Calculated properties

Mo (Im-3m, cubic), substitutional-interstitial Cu-B pair (Cu on the Mo site), supercell of 108 sites, pair distance 3.51 Å, 2 shared host neighbours, B with 6 neighbouring Mo | r2SCAN meta-GGA | change in relaxation volume upon pair formation: 0.1 Å³ | maximum host-atom displacement: 0.43 angstrom | q_Bader(Cu): -0.37 e | nearest Cu–Mo separation: 2.74 angstrom | distance of the copper atom from its nominal lattice position: 0.03 angstrom | q_Bader(B): -1.01 e
Ru (P63/mmc, hexagonal), substitutional Al-S pair (both on Ru sites), 3.02 Å pair in a 96-site cell, parent sites 2.65 Å apart, 2 host atoms common to both first shells | r2SCAN meta-GGA | change in relaxation volume upon pair formation: 0.1 Å³ | maximum host-atom displacement: 0.07 angstrom | q_Bader(Al): 1.94 e | nearest Al–Ru separation: 2.65 angstrom | distance of the aluminum atom from its nominal lattice position: 0.04 angstrom | q_Bader(S): -0.56 e